Simulation summary

Crystal & Functional & Result \\
\hline
Mn$_{5}$Ge$_{3}$(0001) deposited on InN(0001)A & r2SCAN+rVV10 & d$_{min}$ (film–substrate) 1.93 Å; interfacial dipole shift -0.683 eV \\
AlN(10-10) deposited on SiO$_{2}$(110) [I-42d] & r2SCAN+rVV10 & d$_{min}$ (film–substrate) 1.71 Å \\
Fm-3m TiC(100) on Imma Zn2SnO4(001) [spinel (100)] & r2SCAN+rVV10 & d$_{min}$ (film–substrate) 2.19 Å \\
TiW(111) [bcc (111)] deposited on CdCl$_{2}$(0001) & r2SCAN+rVV10 & d$_{min}$ (film–substrate) 2.44 Å; interfacial dipole shift -0.455 eV \\
P63/mmc Hf(0001) on Pm-3m BaSnO3(100), fit 3 & r2SCAN+rVV10 & d$_{min}$ (film–substrate) 2.02 Å; interfacial dipole shift 3.13 eV \\
P63/mmc Pm(0001) on P63mc BeO(11-20) & r2SCAN+rVV10 & d$_{min}$ (film–substrate) 2.39 Å; interfacial dipole shift 0.206 eV \\
Ru(0001) deposited on BaMoO$_{4}$(101) & r2SCAN+rVV10 & d$_{min}$ (film–substrate) 2.21 Å; interfacial dipole shift 3.01 eV \\
Cu$_{3}$Al(001) deposited on MgCl$_{2}$(0001) & r2SCAN+rVV10 & d$_{min}$ (film–substrate) 3.04 Å; interfacial dipole shift 0.586 eV \\
Pt(111) deposited on ZnTiO$_{3}$(10-14) & r2SCAN+rVV10 & d$_{min}$ (film–substrate) 1.97 Å; interfacial dipole shift 0.364 eV \\
P4/mbm V3B2(201) on P42/mnm SnO2(100) & r2SCAN+rVV10 & d$_{min}$ (film–substrate) 1.41 Å; interfacial dipole shift -1.35 eV \\
Au(100) deposited on Ba$_{3}$In$_{2}$O$_{6}$(001) & r2SCAN+rVV10 & d$_{min}$ (film–substrate) 2.47 Å; interfacial dipole shift 2.22 eV \\
Co$_{2}$MnSi(211) deposited on La$_{2}$SiO$_{5}$(10-1) & r2SCAN+rVV10 & d$_{min}$ (film–substrate) 1.82 Å; interfacial dipole shift 1.35 eV \\
TiAl(001) deposited on ZnO(10-10) & r2SCAN+rVV10 & d$_{min}$ (film–substrate) 1.93 Å; interfacial dipole shift 0.317 eV \\
FePd(100) deposited on ZnGeP$_{2}$(110) & r2SCAN+rVV10 & d$_{min}$ (film–substrate) 2.25 Å; interfacial dipole shift -0.827 eV \\
Si(111) deposited on trigonal Pr$_{2}$O$_{3}$(0001), coincidence cell 2 & r2SCAN+rVV10 & d$_{min}$ (film–substrate) 1.69 Å \\
Ag$_{2}$F(10-10) deposited on SnO$_{2}$(101), coincidence cell 3 & r2SCAN+rVV10 & d$_{min}$ (film–substrate) 2.02 Å; interfacial dipole shift -0.783 eV \\